r2SCAN predicts that AlCrO3 (R32, No. 155) has a volume of 9 Å³/atom.
HSEsol predicts that Sr2CaAlO4F (P4/mbm, No. 127) has a volume of 13 Å³/atom.
r2SCAN gives CaPdPb2 (Cmcm, No. 63) a net moment of 0.0 μB/atom.
r2SCAN predicts that Ba2SrGe2O7 (I4/mmm, No. 139) has a calculated band gap of 2.1 eV.
r²SCAN+rVV10 predicts that MgBe3Se4 (Pm, No. 6) has a density of 3.97 g/cm³ and a cohesive energy of 4.03 eV/atom.
DD-r²SCANH with spin-orbit coupling gives Ga2Al4O9 (P-3c1, No. 165) a calculated band gap of 8.4 eV.
r²SCAN+rVV10 gives Li6Rh4Pd4Pt4Ge3Si3 (C2/m, No. 12) a net moment of 0.0 μB/atom.
HSE06 with spin-orbit coupling where it matters, averaged at 300 K, over all directions predicts that TmAgS2 (Pnma, No. 62) (remark: without spin-orbit coupling) has a mean hole mass in HSE06 of 0.76 mₑ.
r2SCAN gives LiAgZn14 (Amm2) a shear modulus of 30 GPa and a Young's modulus of 79 GPa.
r²SCAN+U gives Li4Ni(PO4)2 (P21/c, No. 14) a shear modulus of 29 GPa and a Young's modulus of 72 GPa.
r²SCAN+rVV10 gives Al19O24 (R-3, No. 148) a net moment of 0.0 μB/atom.
r²SCAN+rVV10 gives CuP2 (P21/c, No. 14) a density of 4.39 g/cm³, an energy above competing phases of -27 meV/atom and a cohesive energy of 3.91 eV/atom. As measured, CuP2 (P21/c) has a density of 4.2 g/cm³.
r²SCAN+rVV10 gives NaRhP2O7 (P21/c, No. 14) a density of 3.96 g/cm³, an energy above competing phases of -26 meV/atom and a cohesive energy of 5.18 eV/atom.
r2SCAN gives Mg6SeS5 (C2/m, No. 12) a static permittivity that screens a point charge of 15.3.
r2SCAN gives MgSc6N7 (R-3, No. 148) a density of 4.12 g/cm³, an energy above competing phases of 69 meV/atom, a cohesive energy of 6.15 eV/atom and a states at Fermi level of 0.23 per eV per atom.
r2SCAN predicts that the (100) LiGeIrO4 surface (P4122, No. 91) has an adsorption energy of whole CH4 in r2SCAN of -0.15 eV.
the study of a defect (r²SCAN, against HSE06's band edges, with one trapped carrier's self-interaction removed) gives an Ag interstitial defect in ZnSiN2 (Pmc21, No. 26) a defect's formation energy in mid-gap, under the growth that favours it of 7.33 eV and a mid-gap cost of interstitial Ag from its element of 7.14 eV.
HSE06 gives K2In(HF2)S2 (C2221, No. 20) a calculated band gap of 3.1 eV.
r²SCAN+U gives Ti2VP3O14 (R-3, No. 148) a net moment of 0.0 μB/atom.
r2SCAN gives the (110) HfZrC surface (Imma, No. 74) a work function of 3.6 eV.
PBEsol predicts that Ti8SnO (C2221, No. 20) has a bulk modulus of 131 GPa.
r²SCAN+rVV10 gives Sn3O2F2 (Cmc21, No. 36) a volume of 17 Å³/atom.
r2SCAN gives CoCu6Sn6Sb2 (P-3m1, No. 164) a shear modulus of 28 GPa and a Young's modulus of 76 GPa.
the study of doping limits (r²SCAN, against HSE06's band edges) gives Ca7HgO8 (Fm-3m, No. 225) a p-type doping limit above the valence-band top of 0.05 eV and a n-type doping limit below the conduction-band bottom of 0.93 eV.